W2As3 (#12), neutral V_As center, 4i site at (0.39, 0, 0.87), As-rich conditions / DFT-r2SCAN / defect formation energy 2.11 eV
Bi4O4Se3 (#38), neutral V_O center, 2b site (0.5, 0, 0.61), under O-rich conditions / DFT-r2SCAN (remark: Another defect let the crystal relax to a form that is 5 meV per atom lower, so the crystal is unstable at 0 K, and these numbers are for the undistorted form) / defect formation energy 3.39 eV
ordered Ga0.25Al0.75As (#215), neutral V_As center, in the arsenic-rich limit / DFT-r2SCAN / defect formation energy 4.40 eV
gamma-Cu3Sn (Fm-3m), neutral Cu vacancy, site 8c at 0.25 0.25 0.25, Cu-rich / DFT-r2SCAN (remark: Another defect let the crystal relax to a form that is 14 meV per atom lower, so the crystal is unstable at 0 K, and these numbers are for the undistorted form) / defect formation energy -0.72 eV
Hg2CdS3 (#9), neutral V_Cd center, in the cadmium-rich limit / r2SCAN+rVV10 / defect formation energy 3.29 eV
Ce3Ru4Al12 (#194), neutral V_Ru center, 2a site (0, 0, 0), Ru-rich conditions / DFT-r2SCAN / defect formation energy 2.70 eV
Ti5CN4 (#166), neutral V_N center, Wyckoff position 6c at (0, 0, 0.1), N-rich limit / DFT-r2SCAN / defect formation energy 2.94 eV
NaCl-type InTe, neutral V_In center, in the indium-rich limit / r2SCAN+rVV10 / defect formation energy 0.23 eV
SnGeO4 (Cmmm), neutral Ge vacancy, Ge-rich / DFT-r2SCAN / defect formation energy 11.14 eV
LaB2C2 (#127), neutral V_B center, in the boron-rich limit / DFT-r2SCAN / defect formation energy 3.12 eV
black ZnP2, neutral V_Zn center, lattice site 4e, (x, y, z) = (0.08, 0.25, 0.39), at the Zn-rich chemical potential / DFT-r2SCAN / defect formation energy 2.56 eV
beta-Zn2P2O7, neutral V_O center, Wyckoff position 2c at (0, 0, 0.5), O-rich limit / DFT-r2SCAN / defect formation energy 3.93 eV
Sr3Ga3SbSi2O14 (#150), neutral V_Si center, in the silicon-rich limit / DFT-r2SCAN / defect formation energy 12.89 eV
NiCo2S4 (Fd-3m), neutral S vacancy, S-rich / DFT-r2SCAN / defect formation energy 2.72 eV
rock-salt HfN (#225), neutral V_N center, in the nitrogen-rich limit / DFT-r2SCAN / defect formation energy 3.36 eV
Y3ScO6 (#206), neutral V_O center, in the oxygen-rich limit / DFT-r2SCAN / defect formation energy 6.91 eV